First-principles data

[r²SCAN+rVV10] Y2S3 (space group Pbcn): B0 = 78 GPa
[r2SCAN] Sc14Ni3Ga3 (space group P42/nmc): magnetic moment per atom = 0.00 μB per atom